Calculations on an ordered monolayer of the phosphonic acid C8H19O3P (R-PO(OH)2 → RPO3H* + ½ H2, R = octyl) on bare Al(111) (4.84 molecules per nm², 1 per cell) with rev-vdW-DF2 (remark: not checked against measurements) yield a Φ_bare of 4.32 eV.
With rev-vdW-DF2, we obtain for an ordered monolayer of the sulfonic acid C6H6O3S (R-SO3H → RSO3* + ½ H2, R = phenyl) on bare Ir(111) (5.24 molecules per nm², 2 per cell) (remark: not checked against measurements) a Φ_bare of 5.78 eV.
Calculations on an ordered monolayer of the carboxylic acid C7H6O2 (R-COOH → RCOO* + ½ H2, R = phenyl) on unpassivated θ-TaN(0001), Ta-terminated (surface density 4.48 molecules per nm², 2 in each cell) with rev-vdW-DF2 (remark: not checked against measurements) yield a Φ_bare of 5.27 eV.
With optB88-vdW on rev-vdW-DF2 geometries, we obtain for an ordered monolayer of the phosphonic acid C11H25O4P (R-PO(OH)2 → RPO3H* + ½ H2, R = 11-hydroxyundecyl) on bare Au(111) (3.92 molecules per nm², 2 per cell) (remark: not checked against measurements; noisy by about 0.05 eV; without the herringbone reconstruction) a Φ_bare of 5.51 eV.
With optB88-vdW on rev-vdW-DF2 geometries, we obtain for an ordered monolayer of the carboxylic acid C11H5F17O2 (R-COOH → RCOO* + ½ H2, R = 1H,1H,2H,2H-perfluorodecyl) on adsorbate-free Cu(110) surface (surface density 3.19 molecules per nm², 2 in each cell) (remark: not checked against measurements; noisy by about 0.05 eV) a Φ_bare of 4.78 eV.
With BEEF-vdW on rev-vdW-DF2 geometries, we obtain for an ordered monolayer of the amine C6H7N (R-NH2 → RNH2*, R = phenyl) on adsorbate-free Ti(0001) surface (surface density 4.49 molecules per nm², 2 in each cell) (remark: not checked against measurements; r2SCAN+rVV10's magnetism here may be an artefact) a Φ_bare of 4.53 eV.
Calculations on an ordered monolayer of the carboxylic acid C7HF5O2 (R-COOH → RCOO* + ½ H2, R = pentafluorophenyl) on adsorbate-free W(110) surface (surface density 3.54 molecules per nm², 2 in each cell) with optB88-vdW on rev-vdW-DF2 geometries (remark: not checked against measurements; noisy by about 0.05 eV) yield a Φ_bare of 5.06 eV.
With optB88-vdW on rev-vdW-DF2 geometries, we obtain for an ordered monolayer of the thiol C6HF5S (R-SH → RS* + ½ H2, R = pentafluorophenyl) on bare (100)-oriented TiN surface (surface density 3.2 molecules per nm², 2 in each cell) (remark: not checked against measurements; noisy by about 0.05 eV) a Φ_bare of 3.19 eV.